First-principles data

Compound  Space group  System  Theory  Np isomer shift δ (vs. NpAl2) [mm/s]
orthorhombic TlCuNpS3  Cmcm, orthorhombic  237Np Mössbauer spectroscopy  r²SCAN  1